Q: What does DFT-r2SCAN give for a (0001) slab of trigonal strontium iron ruthenium oxide (Sr3Fe2RuO9) (P-3m1) (top layer Fe, then SrO3)?
A: The electron work function is 2.64 eV.

Q: What does DFT-r2SCAN give for a substitutional magnesium impurity at the gallium site complexed with an arsenic antisite on the gallium site in GaAs (gallium monoarsenide)?
A: The lowest total energy found for defects 5.67 Å apart minus that of the nearest pair in the +1 charge state is 0.14 eV.

Task: estimate the r2SCAN with HSE06 band edges result for a tantalum interstitial in trigonal BaTa2O6 (barium metatantalate) (P-31m) (at the defect's most favorable μ limit).
Answer: formation energy (charge +5, Fermi level at VBM) -14.85 eV, formation energy (charge +4, Fermi level at VBM) -11.56 eV, formation energy (charge +3, Fermi level at VBM) -8.11 eV, formation energy (charge +2, Fermi level at VBM) -4.21 eV, formation energy (charge +1, Fermi level at VBM) 0.09 eV and formation energy (charge 0, Fermi level at VBM) 5.07 eV

Q: What does DFT-HSE06 give for the (001) surface of monoclinic AlNbO4 (C2/m) (ending in O over AlO, from the bulk band edges)?
A: The E_vac − E_CBM is 3.31 eV.